Calculations on trigonal Ga3Rh2Ru(10-10) surface (P-3m1, trigonal) (11.0 Å thick layer) with SevenNet-l3i5 (machine-learned potential) yield a surface formation energy of 1.76 J/m2. With DFT (r2SCAN), we obtain for tetragonal Ni3Pt4Fe(100) surface (I4/mmm, tetragonal) (7.6 Å thick layer) a surface formation energy of 2.30 J/m2. With SevenNet-l3i5 (machine-learned potential), we obtain for the (0001) surface of Au7Ag2 (P-31m) (14.2 Å film) a surface formation energy of 0.56 J/m2. With DFT (LDA), we obtain for tetragonal Fe2BaSi2(101) surface (I4/mmm, tetragonal) (7.6 Å thick layer) (remark: doubtful: it includes the strain energy of another functional's geometry) a surface formation energy of 1.42 J/m2. Calculations on tetragonal CrBa2O3F(100) surface (P4/nmm, tetragonal) (5.9 Å thick layer) with DFT (r2SCAN) yield a surface formation energy of 0.97 J/m2. With PET-OMat-S (machine-learned potential), we obtain for rhombohedral In5N3P2(11-20) surface (R3m, rhombohedral) (3.7 Å thick layer) a surface formation energy of 0.49 J/m2. Calculations on tetragonal ZnRuSrP(100) surface (P4/nmm, tetragonal) (11.8 Å thick layer) with vdW-DF-C09 (remark: doubtful: it includes the strain energy of another functional's geometry) yield a surface formation energy of 1.06 J/m2. With MS1, we obtain for hexagonal ReTaSi(10-10) surface (P-62m, hexagonal) (17.8 Å thick layer) (remark: doubtful: it includes the strain energy of another functional's geometry) a surface formation energy of 2.62 J/m2.